Computed values

formula; system; theory; remark; In 3d core-level binding energy shift relative to the In average in the defect-free film [eV]
amorphous InGaZnO4 (cooled at 3 K/ps); "In atom (with a share of the trapped electrons; neighbours O at 2.17, 2.18, 2.32, 2.37 and 2.44 Å; nearest metal Zn at 2.65 Å; 1.87 Å from the defect) at an O vacancy (charge 0; the missing O was bonded to 2 In, 1 Ga and 1 Zn; nearest metals Zn at 1.5 Å, In at 1.9 Å, Ga at 2.1 Å, In at 3.0 Å and Ga at 3.6 Å)"; HSE06 ΔSCF on r²SCAN geometries; "not checked against measurements; a learned potential made the glass; includes a lasting rearrangement of the glass"; -0.91